Simulation summary

hybrid DFT (HSE06) run on NH4Li3CaLu3BeF17 (R3) finished: calculated direct gap E_g^dir = 9.04 eV
hybrid DFT (HSE06) run on In3GaN4 (I-42m) finished: calculated direct gap E_g^dir = 0.93 eV, calculated band-gap energy (incl. SOC) = 0.92 eV